Computed values

According to r2SCAN+rVV10, the band of the rock of CH3 bonded to C (mixed with the skeletal bend at C bonded to three C and N; the 4th highest in wavenumber of 4 such; one mode per cell) at the reacting site after the step O-H* + Mo(NtBu)2(NMe2)2 → O-Mo(NtBu)2(NMe2)* + HNMe2 on SiO2(101) (α-cristobalite, 4.9 single silanols/nm²) (1.6 nm² cell) (remark: not checked against measurements; the product may have lower forms; less sure, as it couples to atoms that were held) has an integrated IR absorption intensity per cell, polarised along the surface normal of 0.9 km/mol.
At the PBEsol level, the band of the wag of SiH2 bonded to Ge and Si (one mode per cell) at the reacting site after the step Si2H6(g) → Si2H5* + H* (at neighbouring atoms of two dimers in one row (bare Si and bare Ge)) on clean Si(001)-2×1 (2.4 nm² cell) (remark: not checked against measurements; the product may have lower forms) shows an integrated IR absorption intensity per cell, polarised along the surface normal of 3.2 km/mol.
According to rev-vdW-DF2, the band of the C-H stretch of CH3 bonded to N (the 2nd highest in wavenumber of 3 such; one mode per cell) at the reacting site after the step Hf(NEtMe)4 → Hf(NEtMe)3* + NEtMe* on bare (0001) surface of β-Si3N4 (1.5 nm² cell) (remark: not checked against measurements; the product may have lower forms) has an integrated IR absorption intensity per cell, polarised along the surface normal of 9.5 km/mol.
According to PBEsol, the band of the antisymmetric Si-H stretch of SiH2 bonded to Ge and Si (one mode per cell) at the reacting site after the step Si2H6(g) → Si2H5* + H* (at neighbouring atoms of two dimers in one row (bare Ge and bare Ge)) on clean 2×1-reconstructed Ge(001) surface (2.6 nm² cell) (remark: not checked against measurements; the product may have lower forms; rough, from few k-points) has a per-cell infrared absorption intensity summed over x and y in the surface plane of 96 km/mol.
According to rev-vdW-DF2, the band of the bend of GeH bonded to Ge and two Si (2 modes per cell) at the reacting site after the step Si-H* + Hf(NMe2)4 → Si-Hf(NMe2)3* + HNMe2 on Si0.5Ge0.5(100)-(2×1), with one H on each dimer atom (1.2 nm² cell) (remark: not checked against measurements; one random arrangement of the alloy; the product may have lower forms) has an integrated IR absorption intensity per cell, polarised along the surface normal of 0.5 km/mol.
According to PBEsol, the band of the C-C stretch of CH bonded to two C and Hf (mixed with the bend of CH bonded to two C and Hf; the highest in wavenumber of 4 such; one mode per cell) at the reacting site after the step O-H* + Hf(MeCp)2Me(OMe) → O-Hf(MeCp)2(OMe)* + CH4 on hydroxylated α-Al2O3(0001), with 15.3 bridging OH per nm² (1.4 nm² cell) (remark: not checked against measurements; the product may have lower forms; rough, from few k-points) has a per-cell infrared absorption intensity summed over x and y in the surface plane of 15 km/mol.
At the r2SCAN+rVV10 level, the band of the skeletal bend at Al bonded to four N (mixed with the rock of CH3 bonded to Al and Si; symmetric Si-C stretch of CH3 bonded to Si; the higher in wavenumber of 2 such; one mode per cell) at the reacting site after the step SiMe3(NMe2) → SiMe3* + NMe2* on bare AlN(10-10) (0.9 nm² cell) (remark: not checked against measurements; the product may have lower forms; less sure, as it couples to atoms that were held) shows an integrated IR absorption intensity per cell, polarised along the surface normal of 0.3 km/mol.
At the rev-vdW-DF2 level, the band of the in-plane vibration of H bonded to three W (the lower in wavenumber of 2 such; 2 modes per cell) at the reacting site after the step H2 → H* + H* (H2 dissociates at a bond to H) on W(110) (clean) (1.1 nm² cell) (remark: not checked against measurements; the product may have lower forms) shows an integrated IR absorption intensity per cell, polarised along the surface normal of 0.0 km/mol.
At the r2SCAN+rVV10 level, the band of the bend of OH bonded to two Hf (the higher in wavenumber of 2 such; one mode per cell) at the reacting site before the step Mo(CO)6 → Mo(CO)5* + CO on hydroxylated monoclinic HfO2(-111), with 2.3 terminal OH and 2.3 bridging OH per nm² (1.3 nm² cell) (remark: not checked against measurements) shows an integrated IR absorption intensity per cell, polarised along the surface normal of 0.4 km/mol.
According to r2SCAN+rVV10, the band of the Sn-F stretch of F bonded to Sn (6 modes per cell) on fluorinated rutile SnO2(110), with 4.7 terminal F and 4.7 bridging F per nm² (1.3 nm² cell) (remark: not checked against measurements) has an integrated IR absorption intensity per cell, polarised along the surface normal of 150 km/mol.